Calculated properties

| Formula | Method | Remark | Result |
|---|---|---|---|
| F diffusion in the Σ9 symmetric tilt grain boundary of fcc Rh with (114) boundary plane and [1-10] tilt axis | PBEsol | the same calculation in r2SCAN missed its lab check | energy of substitutional F above the most favourable F configuration there 0.00 eV; energy of substitutional F paired with an Rh-site vacancy, relative to the lowest-energy F state there 0.45 eV; relative stability of the F interstitial (energy above the lowest-energy F state there) 0.47 eV |
| F migration in bulk Mo | RPBE | the same calculation in r2SCAN missed its lab check | energy of substitutional F above the most favourable F configuration there 0.00 eV; relative stability of the F interstitial (energy above the lowest-energy F state there) 0.51 eV |
| F migration in bulk Ru | r2SCAN | this method missed its lab check | energy of substitutional F above the most favourable F configuration there 0.00 eV; relative stability of the F interstitial (energy above the lowest-energy F state there) 1.39 eV |